Simulation summary

An In atom (neighbours O at 2.03, 2.06, 2.12, 2.23 and 2.40 Å; nearest metal In at 3.27 Å; 2.74 Å from the defect) at interstitial H (charge +1; as a hydroxyl; nearest metals In at 2.5 Å, In at 2.6 Å, In at 2.7 Å, In at 2.8 Å and In at 3.2 Å) in a-In-Zn-O (cation ratio In:Zn = 5:1) was studied in HSE06 on r²SCAN geometries (remark: such values missed their lab check, which had only other elements; a learned potential made the glass), where its C_Q(¹¹⁵In) equals -342 MHz and its electric-field-gradient (EFG) asymmetry η equals 0.48.
An In atom (bonded to 4 O; to 5 O without the defect; 2.86 Å from the defect) at an O vacancy holding one H (charge +1; as H on metal; the missing O was bonded to 2 In, 1 Ga and 1 Zn; nearest metals Ga at 1.8 Å, Zn at 2.3 Å, In at 2.6 Å, In at 2.9 Å and In at 3.1 Å) in a-In–Ga–Zn–O with cation ratio In:Ga:Zn = 3:1:1 was studied in LAK on r²SCAN geometries (remark: such values missed their lab check, which had only other elements; a learned potential made the glass), where its C_Q(¹¹⁵In) equals -343 MHz.
Within LAK on r²SCAN geometries, an In atom (bonded to 6 O; 2.75 Å from the defect) at interstitial H (charge +1; as a hydroxyl; nearest metals In at 2.3 Å, In at 2.6 Å, In at 2.7 Å, In at 2.7 Å and Ga at 3.0 Å) in a-In-Ga-O (cation ratio In:Ga = 2:1) (remark: such values missed their lab check, which had only other elements; a learned potential made the glass) is found to have a C_Q(¹¹⁵In) of 187 MHz.
An In atom (bonded to 5 O and 1 H; to 6 O without the defect; 1.95 Å from the defect) at an O vacancy holding two H (charge 0; as two H on metals; the missing O was bonded to 3 In and 1 Ga; nearest metals Ga at 2.1 Å, In at 2.2 Å, In at 2.2 Å, In at 2.3 Å and In at 3.6 Å) in a-In-Ga-O (cation ratio In:Ga = 3:1) was studied in r2SCAN meta-GGA (remark: such values missed their lab check, which had only other elements; a learned potential made the glass), where its C_Q(¹¹⁵In) equals 92 MHz and its electric-field-gradient (EFG) asymmetry η equals 0.43.
An In atom (bonded to 4 O; 3.76 Å from the defect) at an O vacancy (charge +2; the missing O was bonded to 3 In; nearest metals In at 2.1 Å, In at 2.2 Å, In at 2.5 Å, In at 3.4 Å and In at 3.8 Å) in amorphous In$_{2}$O$_{3}$ (a-In$_{2}$O$_{3}$) was studied in LAK on r²SCAN geometries (remark: such values missed their lab check, which had only other elements; a learned potential made the glass), where its C_Q(¹¹⁵In) equals -108 MHz.
Within LAK on r²SCAN geometries, an In atom (bonded to 5 O; to 6 O without the defect; 2.49 Å from the defect) at an O vacancy (charge +2; the missing O was bonded to 4 In; nearest metals In at 2.2 Å, In at 2.5 Å, In at 2.5 Å, In at 2.6 Å and In at 3.1 Å) in amorphous In-Ga-Zn oxide (In:Ga:Zn = 4:1:1) (remark: such values missed their lab check, which had only other elements; a learned potential made the glass) is found to have a C_Q(¹¹⁵In) of -260 MHz.
An In atom (bonded to 5 O; to 6 O without the defect; 2.87 Å from the defect) at an O vacancy with one H 3.9 Å away (charge -1; as H on metal; the missing O was bonded to 2 In and 1 Ga; the metals nearest to the vacant site are In at 1.6 Å, In at 2.0 Å, In at 2.9 Å, In at 3.5 Å and Ga at 3.5 Å) in amorphous InGaZnO4 of low density (5.24 g/cm³) was studied in HSE06 on r²SCAN geometries (remark: such values missed their lab check, which had only other elements; a learned potential made the glass; metals trap two of the electrons, and in HSE06 such forms are almost never as stable as charge +1), where its C_Q(¹¹⁵In) equals 428 MHz.
An In atom (bonded to 6 O; 3.98 Å from the defect) at an O vacancy holding one H (charge -1; as H on metal; the missing O was bonded to 5 Zn; nearest metals Zn at 1.8 Å, Zn at 1.9 Å, Zn at 2.1 Å, Zn at 2.2 Å and Zn at 2.3 Å) in amorphous In-Zn oxide (In:Zn = 1:2) was studied in LAK on r²SCAN geometries (remark: such values missed their lab check, which had only other elements; a learned potential made the glass; it may ionize in a larger cell; metals trap two of the electrons, and in HSE06 such forms are almost never as stable as charge +1), where its C_Q(¹¹⁵In) equals 176 MHz.
Within HSE06 on r²SCAN geometries, an In atom (bonded to 6 O; to 5 O without the defect; 2.84 Å from the defect) at an O vacancy (charge +2; the missing O was bonded to 3 Ga; nearest metals Ga at 1.9 Å, Ga at 2.2 Å, Ga at 2.6 Å, In at 2.8 Å and Ga at 3.1 Å) in a-In-Ga-O (cation ratio In:Ga = 1:2) (remark: such values missed their lab check, which had only other elements; a learned potential made the glass; includes a lasting rearrangement of the glass) is found to have a C_Q(¹¹⁵In) of 150 MHz.
An In atom (with a share of the trapped electrons; neighbours O at 2.12, 2.12 and 2.14 Å; nearest metal Ga at 2.69 Å; 2.64 Å from the defect) at interstitial H (charge -1; as a hydroxyl; nearest metals In at 2.6 Å, In at 2.6 Å, In at 2.8 Å, In at 2.9 Å and Zn at 2.9 Å) in a-In–Ga–Zn–O with cation ratio In:Ga:Zn = 10:1:1 was studied in HSE06 on r²SCAN geometries (remark: such values missed their lab check, which had only other elements; a learned potential made the glass; metals trap two of the electrons, and in HSE06 such forms are almost never as stable as charge +1; includes a lasting rearrangement of the glass), where its C_Q(¹¹⁵In) equals 262 MHz and its electric-field-gradient (EFG) asymmetry η equals 0.70.
An In atom (bonded to 5 O; to 6 O without the defect; 2.14 Å from the defect) at an O vacancy (charge 0; the missing O was bonded to 4 In; nearest metals In at 1.7 Å, In at 2.1 Å, In at 2.1 Å, In at 2.3 Å and Ga at 3.3 Å) in a-In–Ga–Zn–O with cation ratio In:Ga:Zn = 3:2:1 was studied in HSE06 on r²SCAN geometries (remark: such values missed their lab check, which had only other elements; a learned potential made the glass), where its C_Q(¹¹⁵In) equals 237 MHz.
An In atom (bonded to 5 O; 2.65 Å from the defect) at interstitial H (charge -1; as a hydroxyl; nearest metals Zn at 2.4 Å, Ga at 2.4 Å, In at 2.7 Å, Zn at 2.8 Å and Zn at 2.8 Å) in a-In–Ga–Zn–O with cation ratio In:Ga:Zn = 1:3:2 was studied in LAK on r²SCAN geometries (remark: such values missed their lab check, which had only other elements; a learned potential made the glass; metals trap two of the electrons, and in HSE06 such forms are almost never as stable as charge +1), where its C_Q(¹¹⁵In) equals -269 MHz.
Within LAK on r²SCAN geometries, an In atom (with a share of the trapped electrons; neighbours O at 2.08, 2.22, 2.26, 2.45 and 2.46 Å; nearest metal Zn at 2.58 Å; 4.91 Å from the defect) at interstitial H (charge -1; as a hydroxyl; nearest metals Zn at 2.4 Å, Ga at 2.4 Å, Zn at 2.4 Å, Zn at 2.7 Å and Ga at 3.1 Å) in a-In–Ga–Zn–O with cation ratio In:Ga:Zn = 2:1:3 (remark: such values missed their lab check, which had only other elements; a learned potential made the glass; it may ionize in a larger cell; metals trap two of the electrons, and in HSE06 such forms are almost never as stable as charge +1) is found to have a C_Q(¹¹⁵In) of -428 MHz and an electric-field-gradient (EFG) asymmetry η of 0.78.
An In atom (bonded to 6 O; 2.98 Å from the defect) at interstitial H (charge +1; as a hydroxyl; nearest metals Ga at 2.3 Å, Ga at 2.6 Å, In at 2.6 Å, In at 3.0 Å and Ga at 3.0 Å) in amorphous In-Ga-Zn oxide (In:Ga:Zn = 2:3:1) was studied in HSE06 on r²SCAN geometries (remark: such values missed their lab check, which had only other elements; a learned potential made the glass), where its C_Q(¹¹⁵In) equals -325 MHz.
An In atom (bonded to 4 O; to 5 O without the defect; 2.15 Å from the defect) at an O vacancy with one H 3.0 Å away (charge +1; as H on metal; the missing O was bonded to 2 In and 2 Ga; the metals nearest to the vacant site are In at 2.2 Å, Ga at 2.4 Å, Ga at 2.4 Å, In at 2.8 Å and Ga at 3.4 Å) in a-In-Ga-O (cation ratio In:Ga = 1:1) was studied in LAK on r²SCAN geometries (remark: such values missed their lab check, which had only other elements; a learned potential made the glass), where its C_Q(¹¹⁵In) equals -137 MHz.
An In atom (bonded to 5 O at 2.09 to 2.18 Å) in a-In–Ga–Zn–O with cation ratio In:Ga:Zn = 5:1:3 (pristine, quenched model 5) was studied in r2SCAN meta-GGA (remark: such values missed their lab check, which had only other elements; a learned potential made the glass), where its C_Q(¹¹⁵In) equals 242 MHz and its electric-field-gradient (EFG) asymmetry η equals 0.58.
Within r2SCAN meta-GGA, an In atom (bonded to 6 O; to 5 O without the defect; 3.80 Å from the defect) at interstitial H (charge +1; as a hydroxyl; nearest metals Zn at 2.3 Å, Zn at 2.4 Å, In at 2.7 Å, Zn at 2.9 Å and In at 2.9 Å) in a-In-Zn-O (cation ratio In:Zn = 2:1) (remark: such values missed their lab check, which had only other elements; a learned potential made the glass) is found to have a C_Q(¹¹⁵In) of 257 MHz and an electric-field-gradient (EFG) asymmetry η of 0.40.
An In atom (neighbours O at 2.07, 2.11, 2.16, 2.18, 2.24 and 2.24 Å; nearest metal Ga at 2.88 Å; 3.06 Å from the defect) at interstitial H (charge +1; as a hydroxyl; nearest metals Ga at 2.4 Å, Ga at 2.6 Å, Ga at 2.9 Å, Ga at 2.9 Å and In at 3.1 Å) in amorphous In-Ga oxide (In:Ga = 1:5) was studied in HSE06 on r²SCAN geometries (remark: such values missed their lab check, which had only other elements; a learned potential made the glass; includes a lasting rearrangement of the glass), where its C_Q(¹¹⁵In) equals -227 MHz and its electric-field-gradient (EFG) asymmetry η equals 0.42.
Within LAK on r²SCAN geometries, an In atom (bonded to 5 O; to 6 O without the defect; 2.63 Å from the defect) at an O vacancy (charge +2; the missing O was bonded to 2 In and 1 Zn; nearest metals Zn at 2.2 Å, In at 2.6 Å, In at 2.6 Å, Zn at 2.9 Å and In at 3.1 Å) in a-In–Ga–Zn–O with cation ratio In:Ga:Zn = 3:1:2 (remark: such values missed their lab check, which had only other elements; a learned potential made the glass) is found to have a C_Q(¹¹⁵In) of -279 MHz.
An In atom (bonded to 5 O; 3.99 Å from the defect) at an O vacancy (charge +2; the missing O was bonded to 3 Ga; nearest metals Ga at 2.4 Å, Ga at 2.8 Å, Ga at 2.9 Å, Ga at 3.2 Å and Ga at 3.3 Å) in a-In–Ga–Zn–O with cation ratio In:Ga:Zn = 1:4:1 was studied in r2SCAN meta-GGA (remark: such values missed their lab check, which had only other elements; a learned potential made the glass; includes a lasting rearrangement of the glass), where its C_Q(¹¹⁵In) equals 105 MHz and its electric-field-gradient (EFG) asymmetry η equals 0.41.